DFT results

compound & system & theory & remark & log10 of the prefactor of the reaction from the adsorbed state in s⁻¹ (250 °C) & log10 of the rate constant of the reaction from the adsorbed state in s⁻¹ (250 °C) \\
\hline
amorphous SiO$_{2}$ surface with an OH density of 4.1 nm⁻² & reaction [C4H12NSi]* + Mo(cht)(CO)3 → [C4H12NSi]Mo(cht)(CO)2* + CO (Mo(cht)(CO)3 = tricarbonyl(cycloheptatriene)molybdenum) at a full inhibitor layer of bis(dimethylamino)dimethylsilane (bound by SiMe2(NMe2)2 + H* → SiC4H12N* + C2H7N; 2.1 per nm²), less one molecule per cell,, 1.45 nm² supercell, gas pressure 10 Pa & transition-state theory on r2SCAN+rVV10 & not checked against measurements; a lower path may exist; from a constrained structure, not a true saddle; one patch of a glass that a learned potential made; the constraint may raise the top; the reference layer relaxed to a lower form; the slab has a lower form; with estimated vibrations & 12.6 & -5.7 \\
bare Ru(0001) & reaction [C2H3O2]* + HfI4 → I* + [C2H3O2]HfI3* at a full inhibitor layer of acetic acid (bound by AcOH → C2H3O2* + ½ H2; 7.6 per nm²), less one molecule per cell,, 1.57 nm² cell, gas at 10 Pa & transition-state theory on r2SCAN+rVV10 & not checked against measurements; a higher saddle may lie on the way; from a constrained structure, not a true saddle; the top may be a constrained point on the way into the layer; with estimated vibrations & 13.0 & 6.6 \\
bare tungsten(110) & reaction [C4H7O]* + Mo(CO)6 → [C4H7O]Mo(CO)5* + CO at a full inhibitor layer of butanal (bound by butanal → C4H7O* + ½ H2; 4.0 per nm²), 1.48 nm² supercell, gas pressure 10 Pa & transition-state theory on r2SCAN+rVV10 & not checked against measurements; from a constrained structure, not a true saddle; with estimated vibrations & 10.0 & -7.2 \\